Simulation summary

* monoclinic hafnia, niobium incorporated on the hafnium sublattice neighboring the oxygen vacancy, charge +2, spin 1/2, on the O site with 3 Hf at a mean 2.08 Å, about C1 symmetry, nucleus: O with 1 Nb at 2.02 Å and 3 Hf at 2.17 to 2.30 Å, 2.02 Å from the atom with the most spin: HSE06 PAW-sphere p spin population of the atom 0.008 electrons
* sapphire (aluminum oxide), gallium incorporated on the aluminum sublattice neighboring the aluminum vacancy, charge -2, spin 1/2, about C1 symmetry, nucleus: O with 3 Al at 1.86 to 2.00 Å, with the most spin: HSE06 PAW-sphere p spin population of the atom 0.648 electrons
* β-gallium(III) oxide, beryllium incorporated on the gallium sublattice neighboring lithium incorporated on the gallium sublattice, charge -2, spin 1/2, on the Ga site with 4 O at a mean 1.84 Å and the Ga site with 6 O at a mean 2.00 Å, about C1 symmetry, nucleus: O with 1 Be at 1.69 Å, 1 Ga at 1.88 Å and 1 Li at 2.26 Å, with the most spin: HSE06 PAW-sphere p spin population of the atom 0.698 electrons
* wurtzite aluminum nitride, hafnium incorporated on the aluminum sublattice neighboring zinc incorporated on the aluminum sublattice, charge +1, spin 1/2, about Cs symmetry, nucleus: N with 3 Al at 1.90 Å and 1 Zn at 2.19 Å, with the most spin: HSE06 PAW-sphere p spin population of the atom 0.404 electrons
* periclase (magnesium oxide), rhodium incorporated on the magnesium sublattice, charge 0, spin 1/2, about D4h symmetry, nucleus: O with 5 Mg at 2.09 to 2.13 Å and 1 Rh at 2.12 Å, 2.12 Å from the atom with the most spin, mean of 4 alike: HSE06 PAW-sphere p spin population of the atom 0.004 electrons
* alpha-quartz silica, hafnium incorporated on the silicon sublattice neighboring zirconium incorporated on the silicon sublattice, charge -1, spin 1/2, about C1 symmetry, nucleus: O with 2 Si at 1.61 to 1.62 Å, 3.58 Å from the atom with the most spin: HSE06 (remark: a lower, rearranged state exists) PAW-sphere p spin population of the atom 0.004 electrons